Calculated properties

- gaseous NbCl5(PMe3), name: pentachloro(trimethylphosphine)niobium: binary-encounter-Bethe (BEB) theory on G0W0 levels//ωB97X-D3(BJ) (remark: not checked against measurements) total cross section for ionization by electron impact at 70 eV 35.7 Å², total cross section for ionization by electron impact at 100 eV 34.0 Å², total cross section for ionization by electron impact at 200 eV 26.2 Å², total cross section for ionization by electron impact at 500 eV 15.0 Å², total cross section for ionization by electron impact at 1000 eV 8.97 Å²
- vapor-phase ligand metathesis of SiH₃N(CH₃)₂ with TiCl₄ giving SiH₂ClN(CH₃)₂ and TiHCl₃: PBE0-D3(BJ)//ωB97X-D3(BJ) (remark: not checked against measurements) Δ_rH(298 K) 60.4 kJ mol⁻¹
- ZrSi₂ (zirconium silicide) (Cmcm), Ir solute, element-rich limits at μ_i = μ_i(pure element) or where a vacancy formation energy reaches zero, other compounds neglected: PBEsol on r2SCAN geometries (remark: the same calculation in r2SCAN missed its lab check) activation energy for Si-vacancy-mediated diffusion at equilibrium under Zr-rich conditions, referenced to the most stable site 1.88 eV, equilibrium activation energy Q for diffusion via Si vacancies in the Si-rich limit, measured from its lowest-energy site 3.89 eV
- polar orthorhombic (Pca21) Hf₀.₅Zr₀.₅O₂ with Sr on 6.25% of the cation sites and compensating vacancies on 3.12% of the O sites, on a (111) polar-phase template at 0% epitaxial strain, in its own energetically favored orientation, one Hf₁₅Zr₁₅Sr₂O₆₂ quasirandom configuration: r2SCAN+rVV10 mean Bader net atomic charge on strontium 1.60 e, mean Bader net atomic charge on hafnium 2.72 e, mean Bader net atomic charge on zirconium 2.68 e, mean Bader net atomic charge on oxygen -1.36 e
- wurtzite ZnO(10-10) fluorinated to 11.9 F/nm², surface Zn atom (bonded to 2 O and F, and to 2 F of the adsorbate; 2.5 Å below the adsorbate-free surface's top heavy atom) beside reacted NF3 (split into NO (with O from the slab, with no bond to the surface) and 3 × F (on Zn)), θ = 0.75 nm⁻²: r2SCAN ΔSCF on r2SCAN+rVV10 geometries (remark: its lab check passed, but had no case like this; the surface is metastable, as it has a lower form; other products may be lower) Zn 2p3/2 core-level shift with respect to the substrate line 0.77 eV, initial-state term of ΔE_B(Zn 2p3/2) relative to the substrate line 0.22 eV, final-state term of ΔE_B(Zn 2p3/2) relative to the substrate peak 0.55 eV
- amorphous 2:1:2 indium-gallium-zinc oxide, O atom (bonded to 1 In, 1 Ga and 1 Zn; 3.84 Å from the defect) at an O vacancy with one H 2.2 Å away (charge -1; as H on metal; the missing O was bonded to 1 In and 3 Zn; the metals nearest to the vacant site are Zn at 1.5 Å, In at 1.9 Å, Zn at 2.4 Å, Zn at 2.5 Å and Zn at 3.7 Å): HSE06 on r2SCAN geometries (remark: such values missed their lab check; a learned potential made the glass; metals trap two of the electrons, and in HSE06 such forms are almost never as stable as charge +1) NQCC C_Q for ¹⁷O 4.69 MHz
- a single Al adatom on Pt(111) under 3% of biaxial tension: transition-state theory on PBEsol (remark: not checked against measurements) single-path hopping rate in the most favorable direction at 25 °C 1.3e+08 s⁻¹, single-path hopping rate in the most favorable direction at 100 °C 1.1e+09 s⁻¹, single-path hopping rate in the most favorable direction at 250 °C 1.2e+10 s⁻¹, single-path hopping rate in the most favorable direction at 400 °C 4.8e+10 s⁻¹
- *SiH₄ → *SiH₃ + *H on Ru(10-15) predosed with silicon to 5.9 atoms nm⁻², surface cell area 1.35 nm²: harmonic transition-state theory on optB88-vdW//rev-vdW-DF2 (remark: the same calculation in rev-vdW-DF2 missed its lab check on clean surfaces' barriers; no saddle was found on the path) 300 °C reverse rate constant per site at unit coverages, log10(k/s⁻¹) 5.0, base-10 logarithm of the reactive sticking coefficient at 300 °C 0.0
- hydroxylated monoclinic HfO2(-111), with 2.3 terminal OH and 2.3 bridging OH per nm², band of the torsion of OH bonded to Hf (mixed with the motion of the slab's own bonds; one mode per cell) at the reacting site before the step O-H* + SiH3(NSi2H6) → O-SiH3* + disilazane, 1.3 nm² cell: rev-vdW-DF2 (remark: such values missed their lab check in r2SCAN+rVV10; less sure, as it couples to atoms that were held) band position (harmonic approximation) 544 cm^-1
- α-AlF3(01-12) with one added AlF3 unit, ligand transfer F* + Zn(CH3)2 → CH3* + ZnF(CH3), which hands CH3 to the added Al atom (originally bonded to 5 F), 1.92 nm² cell: HSE06-D3(BJ)//r2SCAN+rVV10 (remark: not checked against measurements) adsorption energy E_ads prior to reaction, with negative values for exothermic adsorption -0.92 eV, E_rxn, isolated reactants to isolated products 0.64 eV, energy of the adsorbed products relative to the separated reactants, before desorption -0.83 eV, product desorption energy 1.46 eV
- Cl interstitial near the amorphous HfO₂/amorphous In₃GaZn₂O₈ interface, 0.3 Å into amorphous In₃GaZn₂O₈ from interface 2, bonded to 1 O + 1 Zn at charge +1 and to 2 Hf + 1 Zn at charge -1: TASK (remark: one site in one model; the glass itself may hold the carrier; includes a wider rearrangement of the stack; the defect moves or rebonds away from this site; not converged with the cell's size; the same calculation in HSE06 missed its lab check) thermodynamic transition level ε(+1/-1) relative to the valence band maximum of amorphous In₃GaZn₂O₈ 0.31 eV
- elementary step N₂H₄* + I* ⟶ NH₂NH* + HI* on I-precovered Mo(321) at 5.4 I per nm², surface cell area 1.11 nm²: RPBE//rev-vdW-DF2 (remark: the layer rearranges into a higher form than its reference, and a lower one may exist) reaction barrier referenced to the separately adsorbed reactants 1.01 eV, reverse E_a relative to isolated adsorbed products 0.41 eV